[the study of adsorption in HSE06+D4 (starting from r2SCAN's structures)] AgInTe4Zn2 in I-42m, (1 0 2) slab: adsorption energy of CO by HSE06+D4 = -0.33 eV
[r2SCAN+rVV10, with faces that a learned potential relaxed and DFT didn't] Gd3YO6 in Ia-3: formation energy of a 5 nm particle, from slabs that a learned potential relaxed and DFT didn't = -3.658 eV per atom
[r²SCAN] SrCaNi2Zn2 in Pmc21: mean surface energy of the equilibrium shape = 0.76 J/m², share of the equilibrium shape on its main form of face = 49 %, flatness of the equilibrium shape = 1.05, elongation of the equilibrium shape = 1.26, sphericity of the equilibrium shape = 0.92, formation energy of a 5 nm particle = -0.023 eV per atom
[HSE06] BGa7Gd8O24 in P-1: calculated band gap = 5.16 eV